Computed values

formula, symmetry, theory, formation energy [eV/atom]
monoclinic NaWO3, C2/m, r2SCAN, -2.25